First-principles data

formula	space group	system	method	remark	energy cost of swapping two nearby atoms [eV]
tetragonal GaMg2AgS4	I-42m, #121	Ag/Mg site exchange, charge: 0	DFT (r2SCAN)	-	0.52
Sr3Au8Ge3	Pnnm	Au and Ge on each other's sites, charge: 0	DFT (r2SCAN)	-	-0.02
C4H4O2N2	P-1	N and O on each other's sites, charge: 0	r²SCAN+rVV10	-	1.94
trigonal Ga3Sr3SbSi2O14	P321, #150	Ga/Si site exchange, charge: 0	DFT (r2SCAN)	-	1.15
cubic Zn4P6ON12	I-43m, #217	N/O site exchange, charge: 0	DFT (r2SCAN)	-	0.79
WNi4	I4/m	Ni and W on each other's sites, charge: 0	DFT (r2SCAN)	-	1.43
cubic RuFeTiGe	F-43m, #216	Fe/Ru site exchange, charge: 0	DFT (r2SCAN)	-	-0.04
3R-MoS2	-	Mo/S site exchange, charge: 0	r²SCAN+rVV10	ends as another defect, in which an exchanged atom lies far from the site that it was given	8.53
cubic CuNi4Mg	F-43m, #216	Cu/Mg site exchange, charge: 0	DFT (r2SCAN)	-	0.16
bixbyite In2O3	-	In/O site exchange, charge: 0	DFT (r2SCAN)	ends as another defect, in which an exchanged atom lies far from the site that it was given	12.44
rhombohedral YGd3O6	R-3, #148	Gd/Y site exchange, charge: 0	DFT (r2SCAN)	-	0.13
monoclinic BiLaO4	P21/c, #14	Bi/La site exchange, charge: 0	DFT (r2SCAN)	-	2.11